Calculations on SiMe3(NHSiMe3) adsorbed on Si(111), with one H on each top Si atom (non-dissociative adsorption, θ = 0.87 nm⁻²) with r²SCAN+rVV10 yield a minimum nonbonded H(ads)···H(surf) distance of 2.42 angstrom.